[HSE06] Al6CoCu2Ru (P3m1), V_Cu[0] (next to 8 Al and 3 Ru), 40 atoms/cell: density of states within about 0.4 eV of the Fermi level = 0.322 states/eV per atom
[PBEsol] AlNb2Ru3 (P4/mmm): density of states within about 0.2 eV of the Fermi level = 0.836 states/eV per atom, shear modulus (Hill average) = 84.31 GPa, Young's modulus (Hill average) = 226.8 GPa, elastic constant C11 = 322.8 GPa, elastic constant C12 = 206.8 GPa, elastic constant C13 = 194.6 GPa
[r²SCAN+SOC] Hf2Ga2Al (P4/mbm), Sc substituting for Hf, 1 in 16 (remark: doubtful: it includes the strain energy of another functional's geometry): substitution energy = -0.52 eV
[MS-PBEl] CuGaO4Si (I2_12_12_1), V_Cu[0], 28 atoms/cell: net spin moment of the cell = 1 μB, largest spin moment on one atom = 0.310 μB
[r2SCAN] tungsten hemicarbide, (11-20) thin film, ≈10 Å thick, W → V substitution at the outermost W sites: density of states within about 0.2 eV of the Fermi level = 0.516 states/eV per atom, spin polarisation near the Fermi level = 13.50 %, largest spin moment on one atom = 1.334 μB
[r2SCAN] Al3Zr2 (Fdd2), (100) slab, slab thickness = 7.2 Å: density of states within about 0.2 eV of the Fermi level = 0.741 states/eV per atom
[PBEsol] AuBa2ClO2 (R-3m), Se_Cl, 1 of 7 replaced: substitution energy = 2.76 eV
[PBEsol] Nb3RuV8 (R3m), Ta_Nb (next to 3 Nb, 1 Ru and 12 V), 11.1% Ta substitution: density of states within about 0.4 eV of the Fermi level = 0.903 states/eV per atom
[r2SCAN] M-type LuTaO4 (C2/c), Al substituting for Ta, 1 in 4: lattice constant a = 6.900 Å, lattice constant b = 10.81 Å, lattice constant c = 5.013 Å, mean distance from the doped site to its 4 nearest neighbours = 1.818 Å, change in volume per atom = -1.095 %
[r2SCAN] AlBiO6Sr2 (P2_1/c), V_Bi[0], 40 atoms/cell (remark: doubtful: two programs disagree under PBEsol): net spin moment of the cell = 5 μB
[PBEsol] HfP2Sc (R-3m), (10-10) slab, slab thickness = 5.3 Å: density of states within about 0.2 eV of the Fermi level = 0.743 states/eV per atom
[HSE06] 2H-CuO2Y (P6_3/mmc): theoretical widest gap near the Fermi level = 3.941 eV, theoretical gap between filled and empty levels = 3.941 eV [expt.: CuO2Y (phase not stated): optical gap 3.5 eV]
[WC] Ba2HO6Os (Cm) (remark: not the ground state): largest spin moment on one atom = 0.539 μB
[r2SCAN] θ-aluminium oxide, Cr_Al (6-fold site), 1 of 12 replaced: substitution energy = 2.29 eV
[BEEF-vdW] IrScYZn, (110) thin film, ≈10 Å thick, Sc → Zr substitution at the outermost Sc sites: work function = 3.57 eV
[HSE06] As4Ba2In2Sr (C2/m): theoretical smallest direct gap = 0.621 eV, hole mass (harmonic mean over directions) = 0.503 m_e
[SOGGA] Mg2CdHgTe4 (P3m1), (11-20) surface, 4.6 Å film: theoretical smallest direct gap = 2.264 eV
[rev-vdW-DF2] Bi2S2Sb2Se3Te (Cm): formation energy = -0.30 eV per atom
[vdW-DF2] Ba2MoO4 (I4/mmm), V_O[0] (next to 2 Mo), 35 atoms/cell: density of states within about 0.4 eV of the Fermi level = 0.497 states/eV per atom
[LDA] As2NbSi2Zr (P4mm), Si_i[0], 24-atom supercell, referenced to the pure elements (remark: doubtful: it includes the strain energy of another functional's geometry): formation energy = 2.27 eV
[HSE06] AsGaInN (R3m), (11-20) slab, slab thickness = 7.4 Å: electron affinity = 4.34 eV
[LDA] Al3Fe4, (001) thin film, roughly 10 Å in thickness, corresponding to a {100} face of the cubic parent: density of states within about 0.2 eV of the Fermi level = 0.844 states/eV per atom, spin polarisation near the Fermi level = -10.99 %, largest spin moment on one atom = 1.852 μB
[PBEsol] CoMo2W2 (Cm): formation energy = 0.18 eV per atom
[HSE06] MoTa4, (001) thin film, film thickness ~8 Å, {100}-oriented with respect to the parent cubic axes, Nb in place of the outermost Ta: theoretical band gap = 0.00 eV
[AM05] ordered Hg0.375Zn0.625S (Pm), V_Hg[0] (site 1 of 3), 32 atoms/cell (remark: doubtful: the moment doesn't fit the electron count, so bands are partly filled on this k-mesh): net spin moment of the cell = 0.750 μB, largest spin moment on one atom = 0.288 μB
[r2SCAN] CuIn2Pt9 (P4/mmm): reflectance at 589 nm = 67.35 %, refractive index at 589 nm = 2.945, extinction coefficient at 589 nm = 4.530, refractive index at 193 nm = 1.710, extinction coefficient at 193 nm = 1.689
[r2SCAN] Mn3RuS6 (R-3), Zn_Mn (site 1 of 2), 1 of 9 replaced (remark: not the ground state): density of states within about 0.4 eV of the Fermi level = 0.382 states/eV per atom, spin polarisation near the Fermi level = 85.32 %, net spin moment of the cell = 28 μB, largest spin moment on one atom = 3.873 μB
[MACE-MPA-0 (machine-learned potential)] GePd4Pt4Si3 (I4mm): formation energy = -0.59 eV per atom
[PBEsol] FInO3Se (P2_1/m), P_O (2-fold site), 1 of 12 replaced: net spin moment of the cell = 1 μB, largest spin moment on one atom = 0.429 μB
[PBEsol] Nb5ScTa3 (Imm2): formation energy = 0.08 eV per atom
[MS-B86bl] Ag2Au2GaSn7 (P1), far configuration (remark: doubtful: it includes the strain energy of another functional's geometry): interaction energy of the pair (negative for attraction) = 0.015 eV
[r2SCAN] Ag4Al3Sr2Zn (P-4m2), Ge_Al (4-fold site), 1 of 12 replaced: density of states within about 0.4 eV of the Fermi level = 0.481 states/eV per atom